Simulation summary

a-In–Ga–Zn–O with cation ratio In:Ga:Zn = 2:1:1, Zn atom (neighbours O at 1.92, 1.99, 2.02 and 2.19 Å; nearest metal Zn at 2.88 Å; 1.98 Å from the defect) at an O vacancy (charge +1; the missing O was bonded to 2 In and 2 Zn; nearest metals Zn at 1.9 Å, Zn at 2.0 Å, In at 2.4 Å, In at 2.5 Å and Ga at 3.3 Å) | r²SCAN (remark: not checked against measurements; a learned potential made the glass; it may ionize in a larger cell; the isotropic part lacks core polarization; this form is never the stable one in HSE06) | A_iso(⁶⁷Zn): 66.5 MHz | ⁶⁷Zn hyperfine principal value (smallest in magnitude): 63.0 MHz | intermediate-magnitude principal value of the ⁶⁷Zn hyperfine tensor: 64.8 MHz | ⁶⁷Zn hyperfine principal value (largest in magnitude): 71.9 MHz
amorphous Ga-Zn-O with Ga:Zn = 1:5, Zn atom (neighbours O at 1.86, 1.88 and 1.92 Å; nearest metal Ga at 2.72 Å; 2.29 Å from the defect) at an O vacancy (charge +1; the missing O was bonded to 1 Ga and 3 Zn; nearest metals Ga at 1.8 Å, Zn at 2.3 Å, Zn at 2.3 Å, Zn at 2.4 Å and Zn at 3.5 Å) | r²SCAN (remark: not checked against measurements; a learned potential made the glass; the isotropic part lacks core polarization; this form is never the stable one in HSE06) | A_iso(⁶⁷Zn): -3.9 MHz | ⁶⁷Zn hyperfine principal value (smallest in magnitude): 2.1 MHz | intermediate-magnitude principal value of the ⁶⁷Zn hyperfine tensor: -6.7 MHz | ⁶⁷Zn hyperfine principal value (largest in magnitude): -7.3 MHz
low-density non-crystalline InGaZnO4 (mass density 5.53 g/cm³), Zn atom (neighbours O at 1.88 and 1.98 Å; H at 1.60 Å; nearest metal In at 2.74 Å; 1.6 Å from the defect) at an O vacancy holding one H (charge 0; as H on metal; the missing O was bonded to 2 In, 1 Ga and 1 Zn; nearest metals Zn at 1.6 Å, In at 2.1 Å, In at 2.7 Å, Ga at 3.2 Å and Zn at 3.5 Å) | r²SCAN (remark: not checked against measurements; a learned potential made the glass; the isotropic part lacks core polarization; this form is never the stable one in HSE06) | A_iso(⁶⁷Zn): -56.1 MHz | ⁶⁷Zn hyperfine principal value (smallest in magnitude): -44.4 MHz | intermediate-magnitude principal value of the ⁶⁷Zn hyperfine tensor: -55.2 MHz | ⁶⁷Zn hyperfine principal value (largest in magnitude): -68.8 MHz
amorphous In-Zn-O with In:Zn = 1:3, Zn atom (neighbours O at 2.00, 2.01, 2.01 and 2.08 Å; H at 2.13 Å; nearest metal Zn at 2.91 Å; 2.13 Å from the defect) at interstitial H (charge 0; as H on metal; nearest metals Zn at 1.7 Å, Zn at 2.1 Å, Zn at 2.5 Å, Zn at 2.8 Å and Zn at 3.1 Å) | LAK on r²SCAN geometries (remark: a learned potential made the glass; the structure isn't a minimum in HSE06; the isotropic part lacks core polarization; this form is never the stable one in HSE06) | A_iso(⁶⁷Zn): -15.4 MHz | ⁶⁷Zn hyperfine principal value (smallest in magnitude): -10.4 MHz | intermediate-magnitude principal value of the ⁶⁷Zn hyperfine tensor: -16.4 MHz | ⁶⁷Zn hyperfine principal value (largest in magnitude): -19.5 MHz
a-In–Ga–Zn–O with cation ratio In:Ga:Zn = 1:3:2, Zn atom (neighbours O at 1.93, 1.97, 2.02 and 2.31 Å; nearest metal Ga at 2.87 Å; 1.96 Å from the defect) at an O vacancy (charge +1; the missing O was bonded to 2 Ga and 1 Zn; nearest metals Ga at 1.7 Å, Ga at 1.8 Å, Zn at 2.0 Å, Ga at 2.7 Å and Zn at 3.4 Å) | HSE06 on r²SCAN geometries (remark: not checked against measurements; a learned potential made the glass; the isotropic part lacks core polarization; this form is never the stable one in HSE06) | A_iso(⁶⁷Zn): 42.8 MHz | ⁶⁷Zn hyperfine principal value (smallest in magnitude): 35.2 MHz | intermediate-magnitude principal value of the ⁶⁷Zn hyperfine tensor: 35.5 MHz | ⁶⁷Zn hyperfine principal value (largest in magnitude): 57.7 MHz
a-In–Ga–Zn–O with cation ratio In:Ga:Zn = 1:3:6, Zn atom (neighbours O at 1.94, 1.94, 2.02 and 2.27 Å; nearest metal Ga at 3.01 Å; 4.87 Å from the defect) at an O vacancy (charge +1; the missing O was bonded to 1 Ga and 2 Zn; nearest metals Zn at 1.6 Å, Ga at 1.8 Å, Zn at 2.4 Å, Zn at 2.6 Å and Ga at 2.8 Å) | r²SCAN (remark: not checked against measurements; a learned potential made the glass; the isotropic part lacks core polarization; this form is never the stable one in HSE06) | A_iso(⁶⁷Zn): 7.9 MHz | ⁶⁷Zn hyperfine principal value (smallest in magnitude): 6.6 MHz | intermediate-magnitude principal value of the ⁶⁷Zn hyperfine tensor: 7.8 MHz | ⁶⁷Zn hyperfine principal value (largest in magnitude): 9.2 MHz
a-In–Ga–Zn–O with cation ratio In:Ga:Zn = 5:1:6, Zn atom (neighbours O at 1.91, 1.94, 1.96 and 2.37 Å; nearest metal Zn at 2.72 Å; 3.84 Å from the defect) at an O vacancy holding one H (charge 0; as H on metal; the missing O was bonded to 3 In and 1 Zn; nearest metals Zn at 1.9 Å, In at 2.5 Å, Zn at 2.6 Å, In at 2.6 Å and In at 2.8 Å) | HSE06 on r²SCAN geometries (remark: not checked against measurements; a learned potential made the glass; the structure isn't a minimum in HSE06; it may ionize in a larger cell; the isotropic part lacks core polarization; this form is never the stable one in HSE06) | A_iso(⁶⁷Zn): 121 MHz | ⁶⁷Zn hyperfine principal value (smallest in magnitude): 115 MHz | intermediate-magnitude principal value of the ⁶⁷Zn hyperfine tensor: 117 MHz | ⁶⁷Zn hyperfine principal value (largest in magnitude): 130 MHz
amorphous In-Ga-Zn oxide (In:Ga:Zn = 2:3:1), Zn atom (neighbours O at 1.99, 2.04, 2.08, 2.10 and 2.11 Å; H at 1.85 Å; nearest metal Ga at 2.98 Å; 1.85 Å from the defect) at interstitial H (charge 0; as H on metal; nearest metals Zn at 1.9 Å, Zn at 1.9 Å, In at 2.8 Å, In at 3.0 Å and Ga at 3.2 Å) | LAK on r²SCAN geometries (remark: a learned potential made the glass; the isotropic part lacks core polarization; this form is never the stable one in HSE06) | A_iso(⁶⁷Zn): -42.1 MHz | ⁶⁷Zn hyperfine principal value (smallest in magnitude): -22.7 MHz | intermediate-magnitude principal value of the ⁶⁷Zn hyperfine tensor: -50.9 MHz | ⁶⁷Zn hyperfine principal value (largest in magnitude): -52.7 MHz
a-In–Ga–Zn–O with cation ratio In:Ga:Zn = 2:1:3, Zn atom (neighbours O at 1.87, 1.98, 1.98 and 2.06 Å; nearest metal Zn at 2.60 Å; 4.36 Å from the defect) at interstitial H (charge 0; as H on metal; nearest metals Zn at 1.7 Å, Zn at 1.8 Å, Zn at 2.1 Å, Zn at 3.5 Å and Ga at 3.5 Å) | LAK on r²SCAN geometries (remark: a learned potential made the glass; the structure isn't a minimum in HSE06; the isotropic part lacks core polarization; this form is never the stable one in HSE06) | A_iso(⁶⁷Zn): -29.6 MHz | ⁶⁷Zn hyperfine principal value (smallest in magnitude): -23.9 MHz | intermediate-magnitude principal value of the ⁶⁷Zn hyperfine tensor: -25.2 MHz | ⁶⁷Zn hyperfine principal value (largest in magnitude): -39.5 MHz
amorphous Ga-Zn-O with Ga:Zn = 2:1, Zn atom (neighbours O at 1.89, 1.96 and 2.19 Å; nearest metal Ga at 2.52 Å; 4.31 Å from the defect) with the most spin in its sphere at an O vacancy holding one H (charge 0; as H on metal; the missing O was bonded to 3 Ga; nearest metals Ga at 1.5 Å, Ga at 2.0 Å, Ga at 2.7 Å, Zn at 2.8 Å and Zn at 3.4 Å) | LAK on r²SCAN geometries (remark: not checked against measurements; a learned potential made the glass; the isotropic part lacks core polarization; this form is never the stable one in HSE06) | A_iso(⁶⁷Zn): 540 MHz | ⁶⁷Zn hyperfine principal value (smallest in magnitude): 526 MHz | intermediate-magnitude principal value of the ⁶⁷Zn hyperfine tensor: 528 MHz | ⁶⁷Zn hyperfine principal value (largest in magnitude): 564 MHz
amorphous Ga-Zn-O with Ga:Zn = 1:2, Zn atom (neighbours O at 1.82, 1.93 and 2.05 Å; nearest metal Zn at 2.51 Å; 2.3 Å from the defect) at an O vacancy (charge +1; the missing O was bonded to 1 Ga and 3 Zn; nearest metals Zn at 2.0 Å, Zn at 2.1 Å, Zn at 2.3 Å, Zn at 3.0 Å and Ga at 3.0 Å) | LAK on r²SCAN geometries (remark: not checked against measurements; a learned potential made the glass; the isotropic part lacks core polarization; this form is never the stable one in HSE06) | A_iso(⁶⁷Zn): 81.0 MHz | ⁶⁷Zn hyperfine principal value (smallest in magnitude): 70.0 MHz | intermediate-magnitude principal value of the ⁶⁷Zn hyperfine tensor: 75.0 MHz | ⁶⁷Zn hyperfine principal value (largest in magnitude): 98.0 MHz
a-In–Ga–Zn–O with cation ratio In:Ga:Zn = 1:1:4, Zn atom (neighbours O at 1.93, 1.95, 2.01 and 2.19 Å; nearest metal Zn at 2.70 Å; 2.62 Å from the defect) at interstitial H (charge 0; as H on metal; nearest metals Zn at 1.8 Å, Zn at 2.0 Å, In at 2.4 Å, Zn at 2.6 Å and In at 3.0 Å) | r²SCAN (remark: a learned potential made the glass; the structure isn't a minimum in HSE06; the isotropic part lacks core polarization; this form is never the stable one in HSE06) | A_iso(⁶⁷Zn): -11.0 MHz | ⁶⁷Zn hyperfine principal value (smallest in magnitude): -10.6 MHz | intermediate-magnitude principal value of the ⁶⁷Zn hyperfine tensor: -11.0 MHz | ⁶⁷Zn hyperfine principal value (largest in magnitude): -11.5 MHz
amorphous In-Ga-Zn oxide (In:Ga:Zn = 2:1:2), Zn atom (neighbours O at 1.91, 1.94 and 1.96 Å; nearest metal Zn at 2.82 Å; 1.89 Å from the defect) at an O vacancy (charge +1; the missing O was bonded to 2 In and 2 Zn; nearest metals Zn at 1.8 Å, Zn at 1.9 Å, In at 2.2 Å, In at 2.6 Å and Ga at 3.3 Å) | r²SCAN (remark: not checked against measurements; a learned potential made the glass; it may ionize in a larger cell; the isotropic part lacks core polarization; this form is never the stable one in HSE06) | A_iso(⁶⁷Zn): 156 MHz | ⁶⁷Zn hyperfine principal value (smallest in magnitude): 146 MHz | intermediate-magnitude principal value of the ⁶⁷Zn hyperfine tensor: 150 MHz | ⁶⁷Zn hyperfine principal value (largest in magnitude): 171 MHz
amorphous Ga-Zn-O with Ga:Zn = 1:1, Zn atom (neighbours O at 1.90, 1.92 and 2.00 Å; nearest metal Ga at 2.63 Å; 4.88 Å from the defect) at an O vacancy holding one H (charge 0; as H on metal; the missing O was bonded to 1 Ga and 2 Zn; nearest metals Zn at 1.5 Å, Zn at 2.1 Å, Ga at 2.7 Å, Ga at 3.0 Å and Ga at 3.4 Å) | r²SCAN (remark: not checked against measurements; a learned potential made the glass; the isotropic part lacks core polarization; this form is never the stable one in HSE06) | A_iso(⁶⁷Zn): 169 MHz | ⁶⁷Zn hyperfine principal value (smallest in magnitude): 154 MHz | intermediate-magnitude principal value of the ⁶⁷Zn hyperfine tensor: 159 MHz | ⁶⁷Zn hyperfine principal value (largest in magnitude): 192 MHz
amorphous In-Ga-Zn oxide (In:Ga:Zn = 3:1:2), Zn atom (neighbours O at 1.94, 2.10, 2.10, 2.11 and 2.19 Å; H at 1.89 Å; nearest metal Zn at 2.84 Å; 1.89 Å from the defect) at interstitial H (charge 0; as H on metal; nearest metals Zn at 1.7 Å, Zn at 1.9 Å, Zn at 2.7 Å, In at 3.0 Å and Zn at 3.1 Å) | LAK on r²SCAN geometries (remark: a learned potential made the glass; the structure isn't a minimum in HSE06; the isotropic part lacks core polarization; this form is never the stable one in HSE06) | A_iso(⁶⁷Zn): -16.3 MHz | ⁶⁷Zn hyperfine principal value (smallest in magnitude): -6.4 MHz | intermediate-magnitude principal value of the ⁶⁷Zn hyperfine tensor: -20.1 MHz | ⁶⁷Zn hyperfine principal value (largest in magnitude): -22.3 MHz
amorphous In-Zn-O with In:Zn = 1:5, Zn atom (neighbours O at 1.86, 1.94 and 1.98 Å; nearest metal Zn at 2.62 Å; 2.21 Å from the defect) at an O vacancy holding one H (charge 0; as H on metal; the missing O was bonded to 1 In and 2 Zn; nearest metals In at 1.7 Å, Zn at 2.2 Å, Zn at 2.5 Å, Zn at 2.6 Å and Zn at 3.1 Å) | r²SCAN (remark: not checked against measurements; a learned potential made the glass; the isotropic part lacks core polarization; this form is never the stable one in HSE06) | A_iso(⁶⁷Zn): 5.7 MHz | ⁶⁷Zn hyperfine principal value (smallest in magnitude): -1.5 MHz | intermediate-magnitude principal value of the ⁶⁷Zn hyperfine tensor: 1.8 MHz | ⁶⁷Zn hyperfine principal value (largest in magnitude): 17.0 MHz
amorphous In-Zn-O with In:Zn = 1:2, Zn atom (neighbours O at 1.91, 1.93 and 2.05 Å; nearest metal Zn at 2.93 Å; 1.86 Å from the defect) at an O vacancy (charge +1; the missing O was bonded to 1 In and 2 Zn; nearest metals Zn at 1.9 Å, Zn at 1.9 Å, In at 2.1 Å, Zn at 3.3 Å and Zn at 3.4 Å) | HSE06 on r²SCAN geometries (remark: not checked against measurements; a learned potential made the glass; the isotropic part lacks core polarization; this form is never the stable one in HSE06) | A_iso(⁶⁷Zn): 113 MHz | ⁶⁷Zn hyperfine principal value (smallest in magnitude): 103 MHz | intermediate-magnitude principal value of the ⁶⁷Zn hyperfine tensor: 108 MHz | ⁶⁷Zn hyperfine principal value (largest in magnitude): 127 MHz
amorphous In-Zn-O with In:Zn = 1:1, Zn atom (neighbours O at 1.96, 2.02 and 2.04 Å; nearest metal Zn at 2.78 Å; 1.72 Å from the defect) with the most spin in its sphere at an O vacancy (charge +1; the missing O was bonded to 1 In and 2 Zn; nearest metals Zn at 1.7 Å, Zn at 1.9 Å, In at 2.4 Å, In at 3.4 Å and Zn at 3.6 Å) | LAK on r²SCAN geometries (remark: not checked against measurements; a learned potential made the glass; it may ionize in a larger cell; the isotropic part lacks core polarization; this form is never the stable one in HSE06) | A_iso(⁶⁷Zn): 381 MHz | ⁶⁷Zn hyperfine principal value (smallest in magnitude): 370 MHz | intermediate-magnitude principal value of the ⁶⁷Zn hyperfine tensor: 370 MHz | ⁶⁷Zn hyperfine principal value (largest in magnitude): 403 MHz
amorphous Ga-Zn oxide (Ga:Zn = 5:1), Zn atom (neighbours O at 1.94, 1.98, 2.10, 2.10 and 2.36 Å; nearest metal Ga at 2.81 Å; 7.09 Å from the defect) at an O vacancy holding one H (charge 0; as H on metal; the missing O was bonded to 3 Ga; nearest metals Ga at 1.7 Å, Ga at 1.8 Å, Ga at 2.4 Å, Ga at 3.4 Å and Ga at 3.7 Å) | LAK on r²SCAN geometries (remark: not checked against measurements; a learned potential made the glass; the isotropic part lacks core polarization; this form is never the stable one in HSE06) | A_iso(⁶⁷Zn): 7.4 MHz | ⁶⁷Zn hyperfine principal value (smallest in magnitude): 6.3 MHz | intermediate-magnitude principal value of the ⁶⁷Zn hyperfine tensor: 6.7 MHz | ⁶⁷Zn hyperfine principal value (largest in magnitude): 9.1 MHz
a-In–Ga–Zn–O with cation ratio In:Ga:Zn = 3:1:1, Zn atom (neighbours O at 1.90, 1.92, 2.07 and 2.11 Å; nearest metal In at 3.08 Å; 4.74 Å from the defect) at an O vacancy holding two H (charge +1; as two H on metals; the missing O was bonded to 1 In and 3 Zn; nearest metals Zn at 2.0 Å, Zn at 2.1 Å, In at 2.2 Å, Zn at 2.8 Å and Zn at 3.3 Å) | r²SCAN (remark: a learned potential made the glass; the structure isn't a minimum in HSE06; the isotropic part lacks core polarization; this form is never the stable one in HSE06) | A_iso(⁶⁷Zn): -9.7 MHz | ⁶⁷Zn hyperfine principal value (smallest in magnitude): -7.3 MHz | intermediate-magnitude principal value of the ⁶⁷Zn hyperfine tensor: -9.5 MHz | ⁶⁷Zn hyperfine principal value (largest in magnitude): -12.4 MHz
a-In–Ga–Zn–O with cation ratio In:Ga:Zn = 1:1:2, Zn atom (neighbours O at 1.95, 1.99, 2.06 and 2.12 Å; nearest metal Zn at 2.86 Å; 2.29 Å from the defect) at interstitial H (charge 0; as H on metal; nearest metals Zn at 1.7 Å, Zn at 2.3 Å, In at 2.7 Å, Ga at 2.7 Å and Zn at 3.0 Å) | HSE06 on r²SCAN geometries (remark: a learned potential made the glass; the isotropic part lacks core polarization; this form is never the stable one in HSE06) | A_iso(⁶⁷Zn): -18.0 MHz | ⁶⁷Zn hyperfine principal value (smallest in magnitude): -16.8 MHz | intermediate-magnitude principal value of the ⁶⁷Zn hyperfine tensor: -18.4 MHz | ⁶⁷Zn hyperfine principal value (largest in magnitude): -18.7 MHz